Crystal & Symmetry & System & Theory & Result & experimental value \\
\hline
tetragonal La$_{2}$Pd$_{2}$PAsO$_{2}$ & P4mm & Si-for-As substitution, site fraction 1/4 & DFT (r2SCAN) & a 4.176 Å; unit-cell edge length c 8.401 Å; ⟨d$_{NN}$⟩ (dopant site, 4-fold coordination) 2.366 Å; change in average atomic volume -0.128 % & - \\
monoclinic La$_{2}$Ir$_{2}$Ni & C2/m & Co-for-Ir substitution, site fraction 1/12 & DFT (r2SCAN) & a 7.077 Å; b-axis lattice constant 8.652 Å; unit-cell edge length c 4.270 Å; ⟨d$_{NN}$⟩ (dopant site, 10-fold coordination) 2.862 Å; change in average atomic volume -0.776 % & - \\
Sc2Pd9Te & P4/mmm & Pt substituting for Pd (site 4 of 4), 2.78% Pt & DFT (r2SCAN) & a 3.986 Å; unit-cell edge length c 12.10 Å; ⟨d$_{NN}$⟩ (dopant site, 12-fold coordination) 2.843 Å; change in average atomic volume 0.068 % & - \\
orthorhombic VCoNi$_{3}$Si$_{7}$ & Amm2 & Ga-for-Si substitution (site 3 of 5), site fraction 1/14 & DFT (r2SCAN) & a 3.772 Å; b-axis lattice constant 7.661 Å; unit-cell edge length c 10.83 Å; ⟨d$_{NN}$⟩ (dopant site, 4-fold coordination) 2.379 Å; change in average atomic volume 0.848 % & - \\
wolframite-type InVO4 & P2/c & - & DFT (PBEsol) & a 4.739 Å; b-axis lattice constant 5.632 Å; unit-cell edge length c 4.938 Å & - \\
monoclinic Bi$_{3}$AsS$_{3}$ & P2$_{1}$/m & - & hybrid DFT (HSE06) & a 8.401 Å; b-axis lattice constant 4.109 Å; unit-cell edge length c 11.66 Å; D$_{calc}$ 6.693 g cm⁻³; mean nearest-neighbour distance 2.651 Å; conventional unit cell angle β 100.2 deg & - \\
monoclinic Cs$_{2}$CO$_{3}$ & P2$_{1}$/c & N-for-O substitution (site 1 of 3), site fraction 1/12 & DFT (PBEsol) & a 6.121 Å; b-axis lattice constant 10.25 Å; unit-cell edge length c 8.055 Å; mean dopant–nearest-neighbour distance 1.320 Å; change in average atomic volume 0.046 % & - \\
B2 PdAl & Pm$\bar{3}$m & Mg-for-Pd substitution, site fraction 1/16 & DFT (r2SCAN) & a 3.064 Å; ⟨d$_{NN}$⟩ (dopant site, 8-fold coordination) 2.755 Å; change in average atomic volume 1.172 % & - \\
tetragonal Nb$_{5}$S$_{2}$ & I4/mmm & - & DFT (r2SCAN) & a 3.320 Å; unit-cell edge length c 22.27 Å; D$_{calc}$ 7.152 g cm⁻³; mean nearest-neighbour distance 2.623 Å; shortest nearest-neighbor distance 2.529 Å & - \\
tetragonal TlS & I4/mcm & - & DFT (r2SCAN) & a 7.871 Å; unit-cell edge length c 6.897 Å & a = 7.79, c = 6.8 Å (TlSe type (B37), tetragonal, X-ray diffraction) \\
trigonal La$_{3}$Te$_{2}$S & P$\bar{3}$m1 & - & DFT (r2SCAN) & a 4.403 Å; unit-cell edge length c 11.13 Å & - \\
TmPt3 & Pm-3m & - & DFT (PBEsol) & a 4.041 Å; D$_{calc}$ 18.98 g cm⁻³; mean nearest-neighbour distance 2.857 Å; shortest nearest-neighbor distance 2.857 Å & a = 4.042 Å (ordered Cu3Au type) \\
tetragonal Mo$_{3}$B$_{2}$ & P4/mbm & Sc-for-Mo substitution (6-fold site), site fraction 1/18 & DFT (r2SCAN) & a 6.013 Å; unit-cell edge length c 3.170 Å; ⟨d$_{NN}$⟩ (dopant site, 6-fold coordination) 2.425 Å; change in average atomic volume 0.861 % & - \\
hexagonal Nb2WCN2 & P-6m2 & - & DFT (r2SCAN) & a 2.944 Å; unit-cell edge length c 8.654 Å; D$_{calc}$ 10.47 g cm⁻³; mean nearest-neighbour distance 2.187 Å; shortest nearest-neighbor distance 2.154 Å & - \\
rhombohedral Sc$_{3}$C & R$\bar{3}$m & - & DFT (r2SCAN) & a 3.318 Å; unit-cell edge length c 24.93 Å & - \\
tetragonal Hf$_{2}$Si & I4/mcm & Ag-for-Hf substitution, site fraction 1/16 & DFT (r2SCAN) & a 6.531 Å; unit-cell edge length c 5.191 Å; ⟨d$_{NN}$⟩ (dopant site, 15-fold coordination) 3.178 Å; change in average atomic volume -0.421 % & - \\
RhPt4Cu7 & P-3m1 & Ag substituting for Pt (site 1 of 2), 6.25% Ag & DFT (r2SCAN) & a 2.691 Å; unit-cell edge length c 25.29 Å; ⟨d$_{NN}$⟩ (dopant site, 12-fold coordination) 2.689 Å; change in average atomic volume 0.191 % & - \\
tetragonal Cd$_{5}$STe$_{4}$ & I$\bar{4}$m2 & - & DFT (r2SCAN) & a 4.554 Å; unit-cell edge length c 31.87 Å & - \\
trigonal PtSeTe & P3m1 & - & r²SCAN+rVV10 & a 3.901 Å; unit-cell edge length c 20.72 Å & - \\
tetragonal Pd$_{5}$AuCu$_{2}$ & I4/mmm & Ag-for-Cu substitution, site fraction 1/8 & DFT (r2SCAN) & a 5.472 Å; unit-cell edge length c 7.818 Å; ⟨d$_{NN}$⟩ (dopant site, 12-fold coordination) 2.788 Å; change in average atomic volume 1.149 % & - \\
orthorhombic TiTe & Pnma & P-for-Te substitution, site fraction 1/16 & DFT (r2SCAN) & a 6.736 Å; b-axis lattice constant 3.764 Å; unit-cell edge length c 6.708 Å; ⟨d$_{NN}$⟩ (dopant site, 6-fold coordination) 2.604 Å; change in average atomic volume -1.408 % & - \\
monoclinic Pb$_{7}$S$_{3}$Se$_{4}$ & Cm & - & DFT (r2SCAN) & a 7.453 Å; b-axis lattice constant 4.306 Å; unit-cell edge length c 24.75 Å & - \\
trigonal RuRh$_{4}$Pt$_{7}$ & P$\bar{3}$m1 & Pd-for-Rh substitution (site 1 of 2), 25% Pd-doped & DFT (r2SCAN) & a 2.750 Å; unit-cell edge length c 26.96 Å; ⟨d$_{NN}$⟩ (dopant site, 12-fold coordination) 2.772 Å; change in average atomic volume 0.602 % & - \\
cubic Lu$_{3}$Au$_{3}$Sb$_{4}$ & I$\bar{4}$3d & - & DFT (r2SCAN) & a 9.792 Å & a = 9.723 Å (Au3Y3Sb4 type) \\